trigonal AlInN3Sc in P3m1
functional: PET-OMat-S (machine-learned potential)
wavenumber of the lowest-lying optical phonon at the Brillouin zone centre (negative if imaginary): 124.5 cm⁻¹

LiBC in P63/mmc, at 12 GPa
functional: PET-MAD-S 1.6 (machine-learned potential)
wavenumber of the lowest-lying optical phonon at the Brillouin zone centre (negative if imaginary): 198.7 cm⁻¹
isotropic average of the lattice thermal conductivity tensor at 300 K: 98.15 W/m·K
phonon thermal conductivity κph in the plane normal to c at 300 K: 133.3 W/m·K
lattice thermal conductivity parallel to c (300 K): 27.84 W/m·K
lattice thermal conductivity (κxx + κyy + κzz)/3 at 300 K with one isotope per element: 121.3 W/m·K